Computed values

crystal; symmetry; system; theory; remark; result
elementary step Si2H6_ad → 2 SiH3_ad on Mo(110) with a Br precoverage of 3.6 × 10¹⁴ atoms/cm²; -; periodic surface cell of 1.12 square nanometres; RPBE//rev-vdW-DF2; "the barrier may be far too high, as the path may not begin at the reactant's lowest pose; only an estimate, as no saddle converged"; TS energy vs. gas-phase reactant -2.12 eV
Al3InP4; P-43m; tin on the phosphorus site, ordered alloy, chemical potentials referenced to the elemental phases; DFT-HSE06; not checked against measurements; "formation energy for EF in the middle of the band gap 2.98 eV; equilibrium charge state for a mid-gap Fermi level -1 e; formation energy (charge +2, Fermi level at VBM) 2.43 eV; formation energy (charge +1, Fermi level at VBM) 2.57 eV; formation energy (charge 0, Fermi level at VBM) 3.11 eV; formation energy (charge -1, Fermi level at VBM) 4.18 eV"
H–Si(100)(2×1) with one Si–H bond per dimer atom; -; "band of the O-C stretch of CH3 bonded to O (the lower in wavenumber of 2 such; one mode per cell) at the reacting site after the step Si-H* + Hf(OMe)4 → Si-Hf(OMe)3* + MeOH, slab model with a cell area of 1.2 nm²"; DFT-PBEsol; "not checked against measurements; the product may have lower forms; rough, from few k-points"; infrared intensity per cell, sum of the two in-plane polarizations 770 km/mol
beta-gallium sesquioxide; -; defect pair of lithium on the gallium site and lithium on the gallium site, charge -1, spin 1/2, on the Ga site with 4 O at a mean 1.84 Å and the Ga site with 4 O at a mean 1.84 Å, about C2 symmetry, nucleus: O with 2 Ga at 1.84 to 1.94 Å and 1 Li at 1.91 Å, with the most spin, mean of 2 alike; r2SCAN on HSE06 geometries; in a test radical the isotropic part was over 25% off the all-electron value; "isotropic ¹⁷O hyperfine constant A_iso -108 MHz; anisotropic ¹⁷O hyperfine coupling constant b (A∥ = a + 2b) -77.0 MHz"
silicon carbodiimide nitride; Aea2; interstitial phosphorus, Δμi = 0 for all elements, relative to the elemental phases; r2SCAN with HSE06 band edges; "a lower state may be missing; not checked against measurements"; "formation energy for EF in the middle of the band gap 3.32 eV; equilibrium charge state for a mid-gap Fermi level -1 e"
Si0.5Ge0.5(100)(2×1) surface with one hydrogen atom bonded to each end of every dimer; -; "N atom (in C6H18AlN3; bonded to 2 C and Al, and to Si of the surface) of reacted Al(NMe2)3 (inserted into a surface Ge-Si bond), θ = 0.82 nm⁻²"; PBEsol ΔSCF on r2SCAN+rVV10 geometries; "not checked against measurements; one random arrangement of the alloy; other products may be lower"; N 1s BE shift referenced to N with 2 C and one Al as bonded neighbours in Al(NMe2)3 vapour 0.88 eV
(101) face of α-cristobalite SiO2 carrying 4.9 Si-CH3 per nm²; -; etch step (*O)3Si(CH3) + HF(g) → (*O)2SiF(CH3) + *OH (HF breaking the Si-O back bond), lateral cell size: 1.63 nm²; HSE06-D3(BJ)//r2SCAN+rVV10 with a CCSD(T) cluster correction; "r2SCAN+rVV10 missed its lab check on barriers; a higher saddle may lie on the way; the saddle covers only a later part of the step; the saddle covers only part of the step"; Ea,rev 0.36 eV
the gas-phase ligand exchange Al(CH3CH(CH3)O)(CH3)2 + SiCl(CH3)3 → Al(CH3)2Cl + Si(CH3)3(OCH(CH3)2); -; -; ωB97M-V//ωB97X-D3(BJ); -; "κ_Eck at 100 °C for the highest-lying TS 1; κ_Eck at 200 °C for the highest-lying TS 1; κ_Eck at 300 °C for the highest-lying TS 1; κ_Eck at 400 °C for the highest-lying TS 1"
surface reaction OC(O)CHC(O)O* + O* ⟶ OC(O)CC(O)O* + OH* on the Pt(111) slab; -; -; harmonic transition-state theory on r2SCAN+rVV10//rev-vdW-DF2; the same calculation in rev-vdW-DF2 missed its lab check on barriers; "log10 of the forward rate constant in s⁻¹ at 200 °C, per site at unit coverages -3.3; log10 of the forward rate constant in s⁻¹ at 300 °C, per site at unit coverages -0.4; log10 of the forward rate constant in s⁻¹ at 400 °C, per site at unit coverages 1.6; log₁₀(k_−1/s⁻¹), reverse step, per site with θ = 1 for each reacting adsorbate, T = 300 °C 1.3"
gaseous PtH(GeH3)(CH3)2(CO)2; -; -; ωB97X-D3(BJ); -; dipole moment μ 1.83 D
amorphous In-Ga-Zn-O (In:Ga:Zn = 1:2:1); -; "O atom (bonded to 2 In and 2 Zn; 3.99 Å from the defect) at an O vacancy with one H 2.3 Å away (charge -1; as H on metal; the missing O was bonded to 1 In, 2 Ga and 1 Zn; the metals nearest to the vacant site are Ga at 1.6 Å, In at 1.7 Å, Ga at 2.5 Å, Zn at 2.6 Å and In at 3.7 Å)"; DFT-r2SCAN; "not checked against measurements; a learned potential made the glass; metals trap two of the electrons, and in HSE06 such forms are almost never as stable as charge +1; without the cell's charged background, about 0.2 eV higher per unit of positive charge; with the core hole its sign may differ"; "O 1s binding energy shift in the initial-state approximation, relative to the O mean in the pristine film -0.35 eV; initial-state contribution to the O 1s binding energy shift, referenced to the same atom with no defect present -0.24 eV"
IrSi; Pnma; free-standing 1.33 nm diameter [010] nanowire, 32 atoms per repeat, as Ir16Si16; PBEsol on rescaled r2SCAN geometries; -; DOS at EF 0.568 states/(eV atom)
Y on Al's site in a stack of amorphous Al2O3 between Ru(0001) electrodes; -; 2.4 Å from the electrode's outer plane at interface 1, at a site bonded to 3 O + 2 Ru, 10.5×10¹³ per cm²; LAK; "one site in one model; only its sign was checked against measurements"; electron injection barrier shift (positive = EWF increase) -0.04 eV
HfZrO4; P-1; Cd on Hf's site, an ordered alloy; DD-RSH-CAM; -; "(0/−2) thermodynamic transition level above the valence band edge 2.04 eV; (0/−2) thermodynamic transition level below the conduction band edge 4.49 eV"
AlP:Zn (F-43m, N_Zn = 3.8×10²⁰ cm⁻³, 1.56% of Al sites); -; neutral dopants on a regular lattice, r2SCAN cell of the dopant-free crystal; DFT-r2SCAN; not checked against measurements; (E_VBM − EF)_SOC − (E_VBM − EF)_noSOC for the rigid-band pristine host with the same number of holes 0.019 eV
V_O defect in the interface region of a-Y2O3 on a-SiO2; -; interface 1, depth 1.3 Å into a-SiO2, CN(Si) = 2, CN(Y) = 1; DFT-HSE06; "one site in one model; a metastable level; includes a wider rearrangement of the stack; not converged with the cell's size; this method missed its lab check"; "(+2/+1) charge transition level above the VBM of amorphous Y2O3 2.82 eV; Ec − E(+2/+1), amorphous Y2O3 2.33 eV; (+2/+1) charge transition level above the VBM of amorphous SiO2 4.24 eV; Ec − E(+2/+1), amorphous SiO2 3.23 eV; (+1/0) charge transition level above the VBM of amorphous Y2O3 1.79 eV; Ec − E(+1/0), amorphous Y2O3 3.36 eV"